Calculated properties

Formula & System & Functional & Remark & Result \\
\hline
gas-phase reaction Li(OtBu) → Li + OtBu & - & ωB97M-V//PBE0-D3(BJ) & not checked against measurements & bond dissociation enthalpy at 298 K 383.6 kJ/mol; Gibbs energy of reaction at 298 K and 1 bar 346 kJ/mol; Gibbs energy of reaction at 500 K and 1 bar 320 kJ/mol; Gibbs energy of reaction at 700 K and 1 bar 294 kJ/mol \\
gas-phase reaction AsMe2(OH) → AsMe2 + OH & - & CCSD(T)//PBE0-D3(BJ) & not checked against measurements & bond dissociation enthalpy at 298 K 350.4 kJ/mol \\
gas-phase reaction AsMe2(SMe) → AsMe2 + SMe & - & r2SCAN-D4//PBE0-D3(BJ) & not checked against measurements & bond dissociation enthalpy at 298 K 244.8 kJ/mol \\
the gas-phase reaction Ag(Me-amd) → Ag + Me-amd & Me-amd: N,N'-dimethylacetamidinato & PBE0-D3(BJ) & not checked against measurements & bond dissociation enthalpy at 298 K 171.8 kJ/mol; reaction entropy at 298 K and 1 bar 125 J/(mol K) \\
gas-phase reaction ScCl2(OH) → ScCl2 + OH & - & CCSD(T)//PBE0-D3(BJ) & not checked against measurements & bond dissociation enthalpy at 298 K 544.5 kJ/mol \\
gas-phase reaction LaCl2(OSiMe3) → LaCl2 + OSiMe3 & - & PBE0-D3(BJ) & not checked against measurements & bond dissociation enthalpy at 298 K 543.8 kJ/mol; reaction entropy at 298 K and 1 bar 167 J/(mol K) \\
the gas-phase reaction LiCl → Li + Cl & - & PBE0-D3(BJ) & not checked against measurements & bond dissociation enthalpy at 298 K 451.0 kJ/mol; reaction entropy at 298 K and 1 bar 91 J/(mol K) \\
the gas-phase reaction CoCp(CO)(N2) → CoCp(N2) + CO & - & r2SCAN-D4//PBE0-D3(BJ) & this method missed its lab check; a ground state's spin is unsure & bond dissociation enthalpy at 298 K 173.4 kJ/mol \\
gas-phase reaction SbH2Et → SbH2 + Et & - & CCSD(T)//PBE0-D3(BJ) & - & bond dissociation enthalpy at 298 K 226.8 kJ/mol \\
gas-phase reaction LaCp3(NMe3) → LaCp3 + NMe3 & - & ωB97M-V//PBE0-D3(BJ) & not checked against measurements & bond dissociation enthalpy at 298 K 81.3 kJ/mol; Gibbs energy of reaction at 298 K and 1 bar 30 kJ/mol; Gibbs energy of reaction at 500 K and 1 bar -6 kJ/mol; Gibbs energy of reaction at 700 K and 1 bar -40 kJ/mol \\
gas-phase reaction Cu(iPr-amd)2 → Cu(iPr-amd) + iPr-amd & iPr-amd: N,N'-diisopropylacetamidinato & ωB97M(2)//PBE0-D3(BJ) & not checked against measurements & bond dissociation enthalpy at 298 K 253.1 kJ/mol \\
gas-phase reaction InMe2(SiH3) → InMe2 + SiH3 & - & ωB97M-V//PBE0-D3(BJ) & not checked against measurements & bond dissociation enthalpy at 298 K 264.9 kJ/mol; Gibbs energy of reaction at 298 K and 1 bar 223 kJ/mol; Gibbs energy of reaction at 500 K and 1 bar 194 kJ/mol; Gibbs energy of reaction at 700 K and 1 bar 164 kJ/mol \\
gas-phase reaction Si(NMe2)3(OiPr) → Si(NMe2)2(OiPr) + NMe2 & - & PBE0-D3(BJ) & not checked against measurements & bond dissociation enthalpy at 298 K 396.7 kJ/mol; reaction entropy at 298 K and 1 bar 212 J/(mol K) \\
gas-phase reaction Si(tBu)Cl3 → SiCl3 + tBu & - & PBE0-D3(BJ) & - & bond dissociation enthalpy at 298 K 335.7 kJ/mol; reaction entropy at 298 K and 1 bar 211 J/(mol K) \\
gas-phase reaction AsCl2(OiPr) → AsCl2 + OiPr & - & PBE0-D3(BJ) & not checked against measurements & bond dissociation enthalpy at 298 K 301.9 kJ/mol; reaction entropy at 298 K and 1 bar 190 J/(mol K) \\
gas-phase reaction FeCpEt(CO)2 → FeEt(CO)2 + Cp & - & ωB97M-V//PBE0-D3(BJ) & not checked against measurements; unsure, as CCSD(T) disagrees & bond dissociation enthalpy at 298 K 319.1 kJ/mol; Gibbs energy of reaction at 298 K and 1 bar 256 kJ/mol; Gibbs energy of reaction at 500 K and 1 bar 213 kJ/mol; Gibbs energy of reaction at 700 K and 1 bar 170 kJ/mol \\
gas-phase reaction Zr(NMe2)3(OH) → Zr(NMe2)2(OH) + NMe2 & - & r2SCAN-D4//PBE0-D3(BJ) & not checked against measurements & bond dissociation enthalpy at 298 K 338.1 kJ/mol \\
gas-phase reaction TiCp2Cl2 → TiCpCl2 + Cp & - & CCSD(T)//PBE0-D3(BJ) & not checked against measurements & bond dissociation enthalpy at 298 K 258.6 kJ/mol \\
gas-phase reaction Ti(CH2Ph)(NMe2)3 → Ti(NMe2)3 + CH2Ph & - & r2SCAN-D4//PBE0-D3(BJ) & - & bond dissociation enthalpy at 298 K 234.3 kJ/mol \\
gas-phase reaction TeBr2 → TeBr + Br & - & CCSD(T)//PBE0-D3(BJ) & spin-orbit coupling is treated only roughly & bond dissociation enthalpy at 298 K 195.4 kJ/mol \\
gas-phase reaction BiMe2(iPr) → BiMe2 + iPr & - & r2SCAN-D4//PBE0-D3(BJ) & not checked against measurements & bond dissociation enthalpy at 298 K 166.1 kJ/mol \\
gas-phase reaction ZnEt2(AsH3) → ZnEt2 + AsH3 & - & r2SCAN-D4//PBE0-D3(BJ) & not checked against measurements; a ligand is only loosely held & bond dissociation enthalpy at 298 K 10.4 kJ/mol \\
gas-phase reaction SbCl2(NHtBu) → SbCl2 + NHtBu & - & ωB97M-V//PBE0-D3(BJ) & not checked against measurements & bond dissociation enthalpy at 298 K 262.5 kJ/mol; Gibbs energy of reaction at 298 K and 1 bar 206 kJ/mol; Gibbs energy of reaction at 500 K and 1 bar 166 kJ/mol; Gibbs energy of reaction at 700 K and 1 bar 126 kJ/mol \\
gas-phase reaction TiCl3(OPh) → TiCl3 + OPh & - & CCSD(T)//PBE0-D3(BJ) & not checked against measurements & bond dissociation enthalpy at 298 K 331.0 kJ/mol \\